Calculated properties

Zr$_4$Au$_3$In (P4/mmm) was studied in LDA, where its density of states within about 0.2 eV of the Fermi level equals 0.937 states/eV per atom.
Within r2SCAN, CrB-type niobium monoboride (ε$_{biax}$ = -1.6% in the (001) plane) is found to have a density of states within about 0.2 eV of the Fermi level of 0.216 states/eV per atom, a mean Fermi velocity of 6.276 10⁵ m/s, an energy relative to the unstrained cell of 11.25 meV/atom and a mean in-plane stress, positive in tension of -10.18 GPa.
Within WC, Hf$_3$TaC (Pm-3m) is found to have a density of states within about 0.2 eV of the Fermi level of 0.934 states/eV per atom.
Within HSE06, Mn6N (P-31m) (+0.8% biaxial strain in the (0001) plane) is found to have a density of states within about 0.2 eV of the Fermi level of 0.607 states/eV per atom, an energy relative to the unstrained cell of 1.498 meV/atom and a mean in-plane stress, positive in tension of 3.471 GPa.